Calculated properties

Crystal	System	Functional	Remark	Formation energy relative to gas-phase Ti(N(CH3)2)3Cp [eV]
Ti(N(CH3)2)3Cp adsorbed on Si-terminated C54-TiSi2(111) precovered with 4.4 I per nm²	1.82 nm² cell	optB88-vdW//rev-vdW-DF2	the same calculation in rev-vdW-DF2 missed its lab check on clean surfaces	-0.81